At the r²SCAN level, MgHg2Te3 in P3m1, trigonal (remark: doubtful: the gap is so narrow that the bands may be inverted) shows an electron effective mass of 0.03 electron masses.
According to GGA-PBEsol, strontium aluminum niobate (Sr2AlNbO6) in Fm-3m, cubic has a volume of 12 Å³ per atom.
At the rMS-RPBEl level, RbKSeS in P3m1, trigonal shows a volume of 39 Å³ per atom.
At the WC level, ScAl2N3 in I-4m2, tetragonal shows an electron effective mass of 0.47 electron masses.